- Ga₂TeS₂ (No. 9), point defect Co_Ga, site 4a at 0 0.07 0, in the growth that favours it most: r2SCAN+rVV10 with HSE06 band edges formation energy with Fermi level at valence band top (charge -4) 10.18 eV
- Co₂Zr₈N(2 0 1) slab (No. 12), outermost layer 2 Zr, subsurface Zr: DFT (r2SCAN) tensile surface stress averaged over directions 1.1 N/m
- CaScO₄B(1 1 0) slab (No. 62), outermost layer a half-occupied layer of O, subsurface O: DFT (r2SCAN) outer atoms move out from slab middle (O) -0.05 Å
- YbCu (Pnma), (100) surface, ending in Yb over Cu: DFT (r2SCAN) tensile surface stress averaged over directions 0.9 N/m
- IrBa₄O₆(101̄1) slab (No. 167), outermost layer Ba, subsurface 2 O, from the bulk band edges: DFT (r2SCAN) electron affinity 2.5 eV
- PdCa₂O₄ (No. 55), point defect La_Ca: r2SCAN with HSE06 band edges (remark: further charges may be stable) zero phonon line (hole capture at charge 0) 1.71 eV, relaxation energy (hole capture at charge 0) 0.67 eV, mean phonon energy (hole capture at charge 0) 47 meV, lower bound on the Huang Rhys factor (hole capture at charge 0) 14.2, classical barrier to nonradiative capture (hole capture at charge 0) 0.40 eV, emission peak if radiative (hole capture at charge 0) 1.04 eV
- SnB2O3F2 (P31m), F vacancy: DD-RSH-CAM (remark: further charges may be stable) transition level above valence band (+1/-1) 5.06 eV, transition level below conduction band (+1/-1) 2.12 eV
- Zn5Te4S (Imm2), interstitial Te: r2SCAN+rVV10 with HSE06 band edges unpaired electrons (charge +1) 1, unpaired electrons (charge 0) 0.00, unpaired electrons (charge -2) 0.00
- monoclinic gallium(III) oxide, nearest-neighbor Hᵢ–Li_Ga pair: hybrid DFT (HSE06) (remark: the host may rearrange around Li_Ga–H_i(+2); shallow levels aren't counted) highest stable charge 2 e
- HfZrO₄ (HZO) (No. 7), nearest-neighbor Sr_Hf–La_Zr pair, an ordered alloy: PBE0 (remark: the host may rearrange around La_Zr–Sr_Hf(+1)) transition level above valence band (+1/0) 1.00 eV
- Cd3(AsO4)2 (P21/c), Si on As's site, site 4e at 0.08 0.64 0.89: r2SCAN with HSE06 band edges (remark: further charges may be stable) transition level above valence band (0/-1) 1.64 eV, transition level below conduction band (0/-1) 1.86 eV
- Ru₃CoY₂(101̄1) slab (No. 166), outermost layer Ru, subsurface Y: DFT (r2SCAN) work function 3.3 eV
- CuMgP (No. 62), point defect Cu_Mg, in the growth that favours it most: r2SCAN with HSE06 band edges formation energy with Fermi level at valence band top (charge 0) 0.79 eV, formation energy with Fermi level at valence band top (charge -1) 0.80 eV
- chalcopyrite-ordered Ga₂SbAs(0 0 1) slab, outermost layer a half-occupied layer of Ga, subsurface SbAs, from the bulk band edges: r2SCAN+rVV10 electron affinity 3.9 eV
- SnAl₄O₇ (No. 31), point defect Sb_Sn, in the growth that favours it most: r2SCAN with HSE06 band edges (remark: further charges may be stable) formation energy with Fermi level in mid gap 1.50 eV
- CdMg₂S₃ (No. 43), point defect S_Cd: r2SCAN with HSE06 band edges unpaired electrons (charge +2) 0.00, unpaired electrons (charge +1) 1, unpaired electrons (charge 0) 0.00, unpaired electrons (charge -1) 1, unpaired electrons (charge -2) 0.00